formula; symmetry; theory; remark; result
AlAs8B7; Pmm2; r2SCAN+D4; doubtful: it includes the strain energy of another functional's geometry; ΔHf 0.4 eV per atom
CdHg3MgTe5; Imm2; LDA; -; calculated direct band gap 0.174 eV